| Formula | System | Functional | Remark | Local s spin magnetization inside the PAW sphere [electrons] | on-site p spin magnetisation within the PAW radius [electrons] | on-site d spin population (PAW sphere) [electrons] |
|---|---|---|---|---|---|---|
| non-crystalline InGaZnO₄ | In atom (neighbours O at 2.02, 2.08, 2.13, 2.25 and 2.30 Å; nearest metal Zn at 2.98 Å; 5.04 Å from the defect) at an O vacancy (charge +1; the missing O was bonded to 1 In, 1 Ga and 1 Zn; nearest metals Ga at 1.9 Å, Zn at 2.3 Å, In at 2.5 Å, Zn at 3.2 Å and In at 3.4 Å) | LAK on r2SCAN geometries | a learned potential made the glass; it may ionize in a larger cell; this form is never the stable one in HSE06 | 0.008 | 0.004 | 0.001 |